Simulation summary

Calculations on NaCuNi3O8 (R-3m) with HSE06 yield a maximum local moment m_max of 1.10 μ_B, a Js of 0.00 T and a lowest energy among non-FM spin configurations, referenced to FM of -20 meV per magnetic atom.